Computed values

At the r²SCAN level, CsInRbTe<sub>2</sub>Tl in #6 shows a volume per atom of 43.7 Å3/atom.
At the r²SCAN level, BLiMgN<sub>2</sub> in #119 shows a volume per atom of 12.5 Å3/atom.
According to r²SCAN, AlCu<sub>4</sub>GeScTi in #123 has a volume per atom of 13.9 Å3/atom.
At the PBEsol level, LaSc<sub>2</sub>Si<sub>6</sub> in #191 shows a volume per atom of 18.0 Å3/atom.
According to rVV10, I<sub>4</sub>MgNb in #166 has a volume per atom of 32.2 Å3/atom.
According to PBEsol, CHf<sub>2</sub>N<sub>2</sub>Nb in #44 has a volume per atom of 11.4 Å3/atom.
At the PBEsol level, InGaN2 in P-4m2 (-2% biaxial strain in the (100) plane) shows a volume per atom of 13.0 Å3/atom.
According to r²SCAN, GdOSe<sub>2</sub>Te in #129 has a volume per atom of 22.6 Å3/atom.
According to r²SCAN, AgCdGaTe<sub>3</sub> in #1 has a volume per atom of 32.3 Å3/atom.
At the HSE06 level, Fe<sub>2</sub>LaSi<sub>2</sub> in #139 shows a volume per atom of 16.1 Å3/atom.
At the r2SCAN+D3(BJ)-ATM level, RhClBr<sub>2</sub> in C2/m, monoclinic shows a volume per atom of 25.1 Å3/atom.
At the HISS level, FMgO<sub>4</sub>Ru in #12 shows a volume per atom of 15.3 Å3/atom.
At the HSE06 level, GeO<sub>4</sub>Sr<sub>2</sub> in #11 shows a volume per atom of 15.9 Å3/atom.
At the TPSS level, N<sub>4</sub>Nb<sub>2</sub>VZr in #156 shows a volume per atom of 10.7 Å3/atom.
At the r²SCAN level, Pb<sub>3</sub>S<sub>3</sub>TeZn in #6 shows a volume per atom of 32.3 Å3/atom.
According to LDA, GeOSc<sub>2</sub> in #194 has a volume per atom of 14.2 Å3/atom.